Formula & Space group & Functional & Reflectivity for light of wavelength 450 nm [%] & Reflectivity for light of wavelength 550 nm [%] & Reflectivity for light of wavelength 633 nm [%] & Reflectivity for light of wavelength 650 nm [%] \\
\hline
AcIrAsO & P4/nmm, tetragonal & r²SCAN & 32 & 35 & 28 & 27 \\
Sr3Ag9Zn2 & Immm, orthorhombic & r²SCAN & 73 & 74 & 75 & 75 \\
Sc3Rh5Si2 & P4/mbm, tetragonal & r²SCAN & 42 & 42 & 52 & 54 \\
Hf5N4 & R-3m, rhombohedral & r²SCAN & 60 & 68 & 73 & 73 \\
La12Ru6Sn & Im-3, cubic & r²SCAN & 56 & 56 & 59 & 60 \\
W2Mo3Si3 & Ibam, orthorhombic & r²SCAN & 56 & 53 & 55 & 56 \\
Ti2Ni2In & P4/mbm & r²SCAN & 57 & 56 & 60 & 60 \\
Y2Ru3 & Cmce & r²SCAN & 58 & 56 & 56 & 57 \\
La2PtSi2 & C2/m, monoclinic & r²SCAN & 43 & 45 & 48 & 48 \\
Mg3Ga & I4/mmm, tetragonal & r²SCAN & 84 & 86 & 86 & 86 \\
Mg3Zn8Sn & P3m1, trigonal & r²SCAN & 84 & 83 & 83 & 83 \\
V2AuAl & P4/mmm, tetragonal & r²SCAN & 51 & 52 & 47 & 47 \\